First-principles data

At the DFT-r2SCAN level, Hg2Mg2S3Te (Cm) shows a volume per atom of 26.7 A^3/atom.
At the DFT-r2SCAN level, CaLaAuGa (P4/nmm) shows a volume per atom of 25.5 A^3/atom.